Simulation summary

HgCuLiSiS4 (space group I-4), Ni incorporated on the Cu sublattice (Ni_Cu) by r²SCAN, against HSE06's band edges → donor level below the CBM 0.91 eV, deepest defect level measured from the nearest band edge 0.91 eV, acceptor PL peak energy 0.94 eV, classical energy barrier to non-radiative capture at the defect 0.93 eV
Ga10ZnPdTi4 (space group Immm) by r²SCAN → net magnetization 0.0 μB/atom
SnYGe (space group Cmcm), (151) surface by r²SCAN → electron work function 3.6 eV
Pt9Co2 (space group C2/m) by r²SCAN → compression modulus 246 GPa